Calculated properties

## the gas-phase ligand exchange PtH2F4 + AlH3 → PtH3F3 + AlH2F
PBE0-D3(BJ)//ωB97X-D3(BJ) results
remark: not checked against measurements; a species has a lower, rearranged form; strong spin-orbit coupling is left out
reaction enthalpy at 298 K: 39.4 kJ/mol

## the gas-phase oxidative addition Cu(hfac) + HI → CuH(hfac)I, hfac: hexafluoroacetylacetonate
r²SCAN-D4//ωB97X-D3(BJ) results
remark: the same calculation in ωB97M-V missed its lab check on transition metals' reaction enthalpies; a species has a lower, rearranged form; a species is a high-lying triplet, not what would really form
reaction enthalpy at 298 K: 55.4 kJ/mol

## the gas-phase protolysis SiH3N(CH3)2 + (CH3)3CNH2 → SiH3NHC(CH3)3 + HN(CH3)2
PW6B95-D3(BJ)//ωB97X-D3(BJ) results
reaction enthalpy at 298 K: 0.3 kJ/mol

## reaction MoO2Cl2 + CH3C(O)OH → MoO2(CH3C(O)O)Cl + HCl in the gas phase
PBE0-D3(BJ)//ωB97X-D3(BJ) results
remark: the same calculation in ωB97M-V missed its lab check on transition metals' reaction enthalpies
reaction enthalpy at 298 K: 13.2 kJ/mol

## AlH(CH3)2(g) + HN(CH3)2(g) → AlH(N(CH3)2)(CH3)(g) + CH4(g)
r²SCAN-D4//ωB97X-D3(BJ) results
reaction enthalpy at 298 K: -105.4 kJ/mol

## the gas-phase ligand exchange WHF5 + BH3 → WH2F4 + BH2F
PBE0-D3(BJ)//ωB97X-D3(BJ) results
remark: not checked against measurements
reaction enthalpy at 298 K: -63.6 kJ/mol

## the gas-phase ligand exchange SnCl2 + In(CH3)3 → Sn(CH3)Cl + In(CH3)2Cl
PBE0-D3(BJ)//ωB97X-D3(BJ) results
remark: not checked against measurements
reaction enthalpy at 298 K: -6.1 kJ/mol

## ligand redistribution InHCl2(g) + AlH3(g) → InH2Cl(g) + AlH2Cl(g)
r²SCAN-D4//ωB97X-D3(BJ) results
remark: not checked against measurements
reaction enthalpy at 298 K: -58.4 kJ/mol

## protonolysis reaction Ti(NH2)Cl3(g) + NH3(g) → Ti(NH2)2Cl2(g) + HCl(g)
ωB97M-V//ωB97X-D3(BJ) results
remark: this method missed its lab check on transition metals' reaction enthalpies
reaction enthalpy at 298 K: 62.5 kJ/mol
Gibbs energy of reaction at 100 °C and 1 bar: 67.6 kJ/mol
Gibbs energy of reaction at 200 °C and 1 bar: 68.3 kJ/mol
Gibbs energy of reaction at 300 °C and 1 bar: 68.7 kJ/mol
Gibbs energy of reaction at 400 °C and 1 bar: 68.8 kJ/mol

## gas-phase abstraction Ru(cymene)(chd) + CH3 → Ru(cyclo[CH2CHCHCHCHCH])(cymene) + CH4, chd: 1,3-cyclohexadiene, cymene: p-cymene
PBE0-D3(BJ)//ωB97X-D3(BJ) results
remark: the same calculation in ωB97M-V missed its lab check on transition metals' reaction enthalpies
reaction enthalpy at 298 K: -78.0 kJ/mol

## the gas-phase protolysis Ta(CH3)2Cl2I + HI → Ta(CH3)Cl2I2 + CH4
ωB97M-V//ωB97X-D3(BJ) results
remark: this method missed its lab check on transition metals' reaction enthalpies
reaction enthalpy at 298 K: -119.4 kJ/mol
Gibbs energy of reaction at 100 °C and 1 bar: -118.1 kJ/mol
Gibbs energy of reaction at 200 °C and 1 bar: -117.2 kJ/mol
Gibbs energy of reaction at 300 °C and 1 bar: -116.1 kJ/mol
Gibbs energy of reaction at 400 °C and 1 bar: -114.7 kJ/mol

## protonolysis reaction MoCl3F3(g) + HCl(g) → MoCl4F2(g) + HF(g)
CCSD(T)//ωB97X-D3(BJ) results
remark: the same calculation in ωB97M-V missed its lab check on transition metals' reaction enthalpies
reaction enthalpy at 298 K: 12.8 kJ/mol

## the gas-phase protolysis Ta(CH3)3Cl2 + CH3SH → Ta(CH3S)(CH3)2Cl2 + CH4
CCSD(T)//ωB97X-D3(BJ) results
remark: the same calculation in ωB97M-V missed its lab check on transition metals' reaction enthalpies
reaction enthalpy at 298 K: -109.4 kJ/mol

## gas-phase protolysis MoH2Cp2 + CH3CH(CH3)OH → MoH(CH3CH(CH3)O)Cp2 + H2
PBE0-D3(BJ)//ωB97X-D3(BJ) results
remark: the same calculation in ωB97M-V missed its lab check on transition metals' reaction enthalpies
reaction enthalpy at 298 K: 35.9 kJ/mol

## the gas-phase protolysis VCl4 + (CH3)3CNH2 → V((CH3)3CNH)Cl3 + HCl
PBE0-D3(BJ)//ωB97X-D3(BJ) results
remark: the same calculation in ωB97M-V missed its lab check on transition metals' reaction enthalpies
reaction enthalpy at 298 K: -3.6 kJ/mol

## protonolysis reaction Al(CH3O)2F(g) + CH3OH(g) → Al(CH3O)3(g) + HF(g)
r²SCAN-D4//ωB97X-D3(BJ) results
reaction enthalpy at 298 K: 49.2 kJ/mol

## ligand redistribution NbH2Cl3(g) + AlH3(g) → NbH3Cl2(g) + AlH2Cl(g)
ωB97M-V//ωB97X-D3(BJ) results
remark: not checked against measurements
reaction enthalpy at 298 K: -39.9 kJ/mol
Gibbs energy of reaction at 100 °C and 1 bar: -42.6 kJ/mol
Gibbs energy of reaction at 200 °C and 1 bar: -43.7 kJ/mol
Gibbs energy of reaction at 300 °C and 1 bar: -44.8 kJ/mol
Gibbs energy of reaction at 400 °C and 1 bar: -46.0 kJ/mol

## the gas-phase abstraction MoH2(EtCp)2 + H → MoH2(cyclo[C(CH2CH2)CHCHCHCH])(EtCp) + H2
PW6B95-D3(BJ)//ωB97X-D3(BJ) results
remark: the same calculation in ωB97M-V missed its lab check on transition metals' reaction enthalpies
reaction enthalpy at 298 K: -10.1 kJ/mol

## gas-phase oxidative addition of H2O to Mo(CH2CHCHCH2)2 to form MoH(CH2CHCHCH2)2(OH)
ωB97M-V//ωB97X-D3(BJ) results
remark: this method missed its lab check on transition metals' reaction enthalpies
reaction enthalpy at 298 K: -104.2 kJ/mol
Gibbs energy of reaction at 100 °C and 1 bar: -38.8 kJ/mol
Gibbs energy of reaction at 200 °C and 1 bar: -21.2 kJ/mol
Gibbs energy of reaction at 300 °C and 1 bar: -3.7 kJ/mol
Gibbs energy of reaction at 400 °C and 1 bar: 13.6 kJ/mol

## gas-phase abstraction reaction of Cl atoms with Zn(CH3)2 to give Zn(CH2)(CH3) and HCl
CCSD(T)//ωB97X-D3(BJ) results
reaction enthalpy at 298 K: -8.3 kJ/mol

## ligand redistribution WH2(O)F2(g) + AlH3(g) → WH3(O)F(g) + AlH2F(g)
ωB97M-V//ωB97X-D3(BJ) results
remark: not checked against measurements
reaction enthalpy at 298 K: -97.4 kJ/mol
Gibbs energy of reaction at 100 °C and 1 bar: -102.3 kJ/mol
Gibbs energy of reaction at 200 °C and 1 bar: -103.5 kJ/mol
Gibbs energy of reaction at 300 °C and 1 bar: -104.6 kJ/mol
Gibbs energy of reaction at 400 °C and 1 bar: -105.7 kJ/mol

## gas-phase protolysis MoHCp(CO)3 + HI → MoHI(CO)3 + CpH
PBE0-D3(BJ)//ωB97X-D3(BJ) results
remark: the same calculation in ωB97M-V missed its lab check on transition metals' reaction enthalpies
reaction enthalpy at 298 K: 118.6 kJ/mol

## RuOF4(g) + (CH3)2NNH2(g) → RuO(CH3N(CH3)NH)F3(g) + HF(g)
PW6B95-D3(BJ)//ωB97X-D3(BJ) results
remark: the same calculation in ωB97M-V missed its lab check on transition metals' reaction enthalpies; spin-contaminated
reaction enthalpy at 298 K: -160.9 kJ/mol

## gas-phase reaction Cu[MeC(NMe)2] + O → Cu(CH3NC(CH3)NCH2) + OH, Me-amd: N,N'-dimethylacetamidinate
PBE0-D3(BJ)//ωB97X-D3(BJ) results
remark: the same calculation in ωB97M-V missed its lab check on transition metals' reaction enthalpies
reaction enthalpy at 298 K: -111.2 kJ/mol

## protonolysis reaction Pt(CH3)2(CO)2(g) + CH3OH(g) → Pt(CH3O)(CH3)(CO)2(g) + CH4(g)
PW6B95-D3(BJ)//ωB97X-D3(BJ) results
remark: the same calculation in ωB97M-V missed its lab check on transition metals' reaction enthalpies
reaction enthalpy at 298 K: -19.5 kJ/mol

## the gas-phase ligand exchange PtH3F3 + SiH4 → PtH4F2 + SiH3F
ωB97M-V//ωB97X-D3(BJ) results
remark: not checked against measurements; a species has a lower, rearranged form; strong spin-orbit coupling is left out; a species is a high-lying triplet, not what would really form
reaction enthalpy at 298 K: -225.3 kJ/mol
Gibbs energy of reaction at 100 °C and 1 bar: -231.9 kJ/mol
Gibbs energy of reaction at 200 °C and 1 bar: -233.7 kJ/mol
Gibbs energy of reaction at 300 °C and 1 bar: -235.5 kJ/mol
Gibbs energy of reaction at 400 °C and 1 bar: -237.3 kJ/mol

## gas-phase reaction CH2CCHCHCHCCH → CHCCHCCHCCH + H2
CCSD(T)//PBE0-D3(BJ) results
remark: not checked against measurements
reaction enthalpy at 298 K: 199.9 kJ/mol

## the gas-phase protolysis TiH2F2 + H2 → TiH3F + HF
r²SCAN-D4//ωB97X-D3(BJ) results
remark: the same calculation in ωB97M-V missed its lab check on transition metals' reaction enthalpies
reaction enthalpy at 298 K: 238.4 kJ/mol

## gas-phase ligand metathesis Co(acac)2 + SiH2Cl2 → Co(acac)Cl + SiH2ClOC(CH3)(CHC(CH3)(O)), acac: acetylacetonate
PBE0-D3(BJ)//ωB97X-D3(BJ) results
remark: not checked against measurements
reaction enthalpy at 298 K: 51.9 kJ/mol

## gas-phase protolysis Ni(tmeda)Cl2 + CH3CH(CH3)OH → Ni(CH3CH(CH3)O)(tmeda)Cl + HCl, tmeda: tetramethylethylenediamine
PBE0-D3(BJ)//ωB97X-D3(BJ) results
remark: the same calculation in ωB97M-V missed its lab check on transition metals' reaction enthalpies
reaction enthalpy at 298 K: 99.9 kJ/mol

## protonolysis reaction Sn(CH3)4(g) + HCOOH(g) → Sn(HCOO)(CH3)3(g) + CH4(g)
PBE0-D3(BJ)//ωB97X-D3(BJ) results
reaction enthalpy at 298 K: -89.8 kJ/mol

## ligand redistribution InCl3(g) + Ga(CH3)3(g) → In(CH3)Cl2(g) + Ga(CH3)2Cl(g)
ωB97M-V//ωB97X-D3(BJ) results
remark: not checked against measurements
reaction enthalpy at 298 K: -49.9 kJ/mol
Gibbs energy of reaction at 100 °C and 1 bar: -56.0 kJ/mol
Gibbs energy of reaction at 200 °C and 1 bar: -57.6 kJ/mol
Gibbs energy of reaction at 300 °C and 1 bar: -59.3 kJ/mol
Gibbs energy of reaction at 400 °C and 1 bar: -61.0 kJ/mol